Computed values

Task: estimate the PBEsol+U+D3(BJ) result for the Br₆Cs₂Np(111) surface (Fm3̄m) (slab thickness = 19.0 Å).
Answer: net magnetic moment μ 0.33 μB per atom

Task: estimate the PBEsol result for Ni (nickel).
Answer: net magnetic moment μ 0.61 μB per atom
Experiment gives it a saturation moment per atom of 0.6 μB (bulk).

Task: estimate the r2SCAN result for YIn3Ir4O14 (R-3m).
Answer: net magnetic moment μ 0.09 μB per atom

Q: What does MS0 give for a 2D slab of Ga₂Mn₂Se₅ (P3̄m1) (2-layer stack) (remark: not the ground state)?
A: The net magnetic moment μ is 1.11 μB per atom.

Task: estimate the r2SCAN result for the Br₆CrCs₂K(110) surface (Fm3̄m) (slab thickness = 15.7 Å).
Answer: net magnetic moment μ 0.30 μB per atom

Q: What does rMS-RPBEl give for a (101) thin film of Al₄Cr (approximately 12 Å in thickness, {215}-oriented in the parent tetragonal frame, gallium in place of the outermost aluminum)?
A: The net magnetic moment μ is 0.30 μB per atom.

Q: What does PBEsol+SOC give for CoC4N6 (P42/mnm)?
A: The net magnetic moment μ is 0.27 μB per atom.

Task: estimate the r2SCAN result for a (0001) thin film of Ga₂Mn₂Sn (about 15 Å thick, orientation given in the ordered crystal's axes, with cadmium in place of the outermost gallium).
Answer: net magnetic moment μ 1.18 μB per atom

Q: What does LDA give for CoCrNi₂ (P4/mmm)?
A: The net magnetic moment μ is 0.28 μB per atom.

Task: estimate the SOGGA result for the FeGaMn₂(110) surface (Fm3̄m) (slab thickness = 8.2 Å).
Answer: net magnetic moment μ 1.92 μB per atom

Task: estimate the PBEsol result for O₈VW₃ (Immm).
Answer: net magnetic moment μ 0.06 μB per atom

Task: estimate the HSE06 result for Al₃Mn (P4₂/mnm).
Answer: net magnetic moment μ 0.25 μB per atom

Q: What does MS1 give for the (100) surface of VPt7 (I4/mmm) (9.7 Å film)?
A: The net magnetic moment μ is 0.05 μB per atom.

Task: estimate the vdW-DF2 result for a (001) slab of CrBr₂ (chromium(II) bromide) (P4₂/mnm) (slab thickness = 3.7 Å).
Answer: net magnetic moment μ 1.33 μB per atom

Q: What does PBEsol give for a (001) film of V4Pd5 (about 7 Å thick, with Ni for the outermost Pd)?
A: The net magnetic moment μ is 0.23 μB per atom.

Q: What does PBEsol give for Lu₂O₈V₃ (C2/m)?
A: The net magnetic moment μ is 0.38 μB per atom.